Calculated properties

Formula, Symmetry, Case, Method, Remark, Result, measured
monoclinic HgMgZnS₂Se, Pm, -, DFT-LDA, -, formation energy -0.79 eV/atom, -
orthorhombic Nb₃W₅, Cmmm, -, DFT (PBEsol), -, resistivity at 300 K 3.8 μΩ cm, -
monoclinic In₂AlGaSbAs₃, Cm, -, DFT (PBEsol), -, volume 26.8 Å³/atom, -
tetragonal AcZn₂PN₄, I4̄2m, -, PET-OMat-S (machine-learned potential), -, volume 12.7 Å³/atom, -
cubic Ni₃SnN, Pm3̄m, -, HISS, without LO-TO splitting, highest zone-center phonon 580 cm-1, -
AuPd2Zn, I4/mmm, -, rev-vdW-DF2, doubtful: it includes the strain energy of another functional's geometry, formation energy -0.33 eV/atom, -
rhombohedral MgZn₄S₄Te, R3m, -, HSE06 hybrid DFT, -, calculated band gap 1.29 eV, -
monoclinic Cs₂KCo₃Se₆, C2/m, biaxially strained by +1.2% in the (100) plane, GLLB-SC, -, calculated band gap 1.06 eV, -
tetragonal BaCa₄Cd, P4/mmm, biaxially strained by -3% in the (001) plane, HSE06 hybrid DFT, -, "density of states within about 0.2 eV of the Fermi level 1.016 states/eV per atom; mean in-plane stress, positive in tension -0.117 GPa", -
tetragonal BaMnSi, P4/nmm, -, rVV10, -, magnetic moment 0.74 μB/atom, -
rhombohedral molybdenum disulfide, -, uniaxial strain ε = -1.5% along [112̄0], SevenNet-0+D3(BJ) (machine-learned potential), -, lowest optical phonon at the zone centre (negative if imaginary) 231.0 cm⁻¹, -
cubic TiOsIn₂, F4̄3m, -, BEEF-vdW, -, volume 18.1 Å³/atom, -
cubic PdCuAl₂, Fm3̄m, -, vdW-DF2, without LO-TO splitting, highest zone-center phonon 236 cm-1, -
hexagonal HfCuSn, P6₃mc, uniaxial strain ε = -2% along [11̄00], DFT (PBEsol), -, "density of states within about 0.2 eV of the Fermi level 0.392 states/eV per atom; energy relative to the unstrained cell 3.996 meV/atom; uniaxial stress, positive in tension -3.566 GPa", -
orthorhombic barium hexafluorostannate (BaSnF₆), Cmme, -, SevenNet-l3i5+D3(BJ) (machine-learned potential), -, volume 15.1 Å³/atom, -
tetragonal Zr₂AgSi, P4/mmm, at the lattice parameters of Zr₂AgAl, r2SCAN meta-GGA, -, mean distance to the nearest neighbour 2.912 Å; mean distance from the Si site to its 12 nearest neighbours 2.928 Å, -
orthorhombic Cd₂SO, Pmc2₁, -, WC, -, volume 20.1 Å³/atom, -
tetragonal ordered Ge₀.₇₅Si₀.₂₅, P4̄m2, -, PBEsol on HSE06 bands+SOC, -, electron mobility at 300 K (mean over directions) 16410 cm²/(V s); electron mobility at 300 K (in the basal plane) 15110 cm²/(V s); electron mobility at 300 K (along c) 19010 cm²/(V s); hole mobility at 300 K (mean over directions) 1765 cm²/(V s); hole mobility at 300 K (in the basal plane) 1768 cm²/(V s); hole mobility at 300 K (along c) 1760 cm²/(V s), "Ge0.75Si0.25 (alloy, Fd-3m): electron mobility 370 cm²/(V s) (2.9e+16 carriers per cm³)"
orthorhombic LiLu₂O₃H, Immm, -, DFT (PBEsol), without LO-TO splitting, highest zone-center phonon 1726 cm-1, -
triclinic HgGaAlTeS₂Se, P1, -, DFT (PBEsol), -, hole mass (harmonic mean over directions) 0.299 m_e; shear modulus (Hill average) 20.36 GPa; Young's modulus (Hill average) 51.81 GPa; highest zone-centre vibration of the computed cell 428.4 cm⁻¹; energy of mixing from HgGaAlS3Se and HgGaAlTe3Se in the P1 structure 10.76 meV/atom; Poisson's ratio (Hill average) 0.272, -
tetragonal Cu₂VS₄, P4̄2m, biaxially strained by +1.6% in the (001) plane, rVV10, -, lowest optical phonon at the zone centre (negative if imaginary) 76.26 cm⁻¹, -
rhombohedral CaCdO₂, R3̄m, -, r2SCAN meta-GGA, -, hole mass (harmonic mean over directions) 0.817 m_e, -
In2PbGeTe2, Cm, +1% biaxial strain in the (001) plane, r²SCAN+rVV10, -, "energy relative to the unstrained cell 1.585 meV/atom; mean in-plane stress, positive in tension 0.729 GPa", -
tetragonal TiAuAl₂, P4/mmm, -, SevenNet-0 (machine-learned potential), -, shear modulus (Hill average) 33.40 GPa; Young's modulus (Hill average) 92.38 GPa; elastic constant C11 165.9 GPa; elastic constant C12 120.6 GPa; elastic constant C13 109.8 GPa; elastic constant C33 171.8 GPa, -